formula, symmetry, theory, net magnetic moment [μB/atom]
double perovskite LiLa2MoO6, -, r²SCAN, 0.10
monoclinic Co5H, "C2/c, No. 15", r²SCAN, 1.42
rhombohedral CrHS2, "R3m, No. 160", GGA-PBE, 0.00
tetragonal Rh2Ge, "I4/mmm, No. 139", r²SCAN, 0.00
monoclinic Cs2IBr5, "P21/m, No. 11", r²SCAN+rVV10, 0.00
hexagonal RbCdIn2P3, "P63/mmc, No. 194", r²SCAN, 0.00
tetragonal KO3, "I4/mcm, No. 140", GGA-PBEsol, 0.00
rhombohedral BaCaTc2O6, "R32, No. 155", HSE, 0.00
tetragonal BaVHO2, "P4/mmm, No. 123", r²SCAN+U+rVV10, 0.00
Y6Co6Ni16Zn, Fm-3m, r²SCAN, 0.47
monoclinic La2CdPtO6, "P21/c, No. 14", r²SCAN+rVV10, 0.00
cubic CaCuP, "F-43m, No. 216", r²SCAN, 0.00
La3Mg, P4/mmm, GGA-PBE, 0.00
monoclinic LuCu5S4, "P2/c, No. 13", HSE, 0.00
half-Heusler TaRuSb, -, r²SCAN, 0.00
Li3(CN2)(N3), P-1, r²SCAN, 0.00